Q: What does ωB97M-V/C-PCM//B3LYP-D4 give for HF-mediated Si–N bond breaking with H₃O⁺ participation in the Si(OH)₃-NH₂ cluster model of SiN_x in aqueous media (microsolvated by 3 additional H2O, c(preassociated etchant) = 1 mol/L, associative path) (remark: this method missed its lab check; the change with temperature is unreliable; ωB97M-V's Si-N barriers are far below those from measured etch rates)?
A: The log10 of the Eyring rate per bond in s⁻¹ (80 °C, 1 mol/L of preassociated etchant) is 9.2.

Q: What does ωB97M-V/C-PCM//B3LYP-D4 give for the aqueous-phase hydrolysis of the Al-O linkage by H₃O⁺ in the AlF₂(H₂O)-OAl(OH)₂(H₂O) cluster representing Al₂O₃ (1 M etchant, +3 explicit H2O, hydrolytic cleavage) (remark: this method missed its lab check; the change with temperature is unreliable; the metal has fewer neighbors than in many solids, so may react far more easily than its film; the metal may hold too few waters; ωB97M-V's barriers on metals are below measured ones; forms with a further bridge, which can be much lower, were left out)?
A: The log10 of the Eyring rate per bond in s⁻¹ (80 °C, 1 mol/L of etchant) is 3.7 and the log10 of the Eyring rate per bond in s⁻¹ (160 °C, 1 mol/L of etchant) is 5.2.

Task: estimate the DLPNO-CCSD(T)/CBS//B3LYP-D4 plus ωB97M-V/SMD solvation result for OH⁻-mediated Ge–Si bond scission in the SiGe model cluster GeHF₂-SiH₃ in water (3 additional explicit water molecules, 1 M etchant, associative mechanism) (remark: this method missed its lab check; the change with temperature is unreliable; rough, as its top isn't a saddle; ωB97M-V's barriers for Ge and SiGe are far above those from measured etch rates).
Answer: log10 of the Eyring rate per bond in s⁻¹ (80 °C, 1 mol/L of etchant) -6.2

Task: estimate the LC-ωPBE-D3(BJ)/SMD//B3LYP-D4 result for neutral Si–N bond hydrolysis in Si(CH₃)₃–NHSiH₃ (SiCN cluster model) in water (3 additional explicit water molecules, pure water, direct pathway without an adduct) (remark: this method missed its lab check; the change with temperature is unreliable; ωB97M-V's Si-N barriers are far below those from measured etch rates).
Answer: log10 of the Eyring rate per bond in s⁻¹ (80 °C, in pure water) -6.4 and log10 of the Eyring rate per bond in s⁻¹ (160 °C, in pure water) -4.4

Q: What does DLPNO-CCSD(T)/CBS//B3LYP-D4 plus ωB97M-V/SMD solvation give for Si-O scission by HF₂⁻ (aqueous, HSQ cluster model SiH(OH)₂-OSiH₃) (3 additional explicit water molecules, 1 M etchant, associative mechanism) (remark: this method missed its lab check; the change with temperature is unreliable)?
A: The log10 of the Eyring rate per bond in s⁻¹ (80 °C, 1 mol/L of etchant) is 5.1.

Task: estimate the LC-ωPBE-D3(BJ)/SMD//B3LYP-D4 result for the aqueous cleavage of the Si-O bond of Si(OH)3-OH by OH⁻ (3 further explicit waters, etchant at 1 mol/L, associative path) (remark: this method missed its lab check; the change with temperature is unreliable).
Answer: log10 of the Eyring rate per bond in s⁻¹ (80 °C, 1 mol/L of etchant) 4.0

Q: What does r2SCAN-D4/SMD//B3LYP-D4 give for the aqueous cleavage of the B-O bond of B(OH)2-OB(OH)2 (a cluster model of B2O3) by water (3 further explicit waters, in pure water, associative path) (remark: this method missed its lab check; the change with temperature is unreliable)?
A: The log10 of the Eyring rate per bond in s⁻¹ (80 °C, in pure water) is 5.1 and the log10 of the Eyring rate per bond in s⁻¹ (160 °C, in pure water) is 5.0.

Q: What does ωB97M-V/C-PCM//B3LYP-D4 give for the aqueous cleavage of the Si-N bond of Si(NH2)3-NHCH3 (a cluster model of SiCN) by water (3 further explicit waters, in pure water, associative path) (remark: this method missed its lab check; the change with temperature is unreliable; ωB97M-V's Si-N barriers are far below those from measured etch rates)?
A: The log10 of the Eyring rate per bond in s⁻¹ (80 °C, in pure water) is 0.8 and the log10 of the Eyring rate per bond in s⁻¹ (160 °C, in pure water) is 1.5.